Computed values

Within HSE06 on r²SCAN geometries, an H atom (neighbours Ga at 1.79 Å (which has 5 O), In at 1.97 Å (5 O); nearest O at 2.45 and 2.56 Å) at an O vacancy holding one H (charge 0; as H on metal; the missing O was bonded to 2 In and 1 Ga; nearest metals In at 2.0 Å, Zn at 2.2 Å, Zn at 2.6 Å, Zn at 2.7 Å and Ga at 2.9 Å) in a-InGaZnO4 obtained at a quenching rate of 270 K ps⁻¹ (remark: not checked against measurements; a learned potential made the glass; it may ionize in a larger cell) is found to have an isotropic part of the ¹H hyperfine tensor of 26.6 MHz, a principal ¹H hyperfine coupling constant of least magnitude of 24.7 MHz, a ¹H hyperfine interaction along the principal axis of second-strongest coupling of 25.8 MHz and a principal hyperfine parameter Aii of ¹H (largest in magnitude) of 29.2 MHz. An H atom (neighbours Ga at 1.53 Å (which has 3 O); nearest O at 2.71 and 2.72 Å) at an O vacancy holding one H (charge 0; as H on metal; the missing O was bonded to 3 Ga; nearest metals Ga at 1.8 Å, Ga at 2.0 Å, Ga at 2.1 Å, Ga at 3.2 Å and Ga at 3.4 Å) in Ga2O3 in the amorphous state was studied in LAK on r²SCAN geometries (remark: not checked against measurements; a learned potential made the glass; this form is never the stable one in HSE06), where its isotropic part of the ¹H hyperfine tensor equals 70.1 MHz, its principal ¹H hyperfine coupling constant of least magnitude equals 64.6 MHz, its ¹H hyperfine interaction along the principal axis of second-strongest coupling equals 65.5 MHz and its principal hyperfine parameter Aii of ¹H (largest in magnitude) equals 80.2 MHz.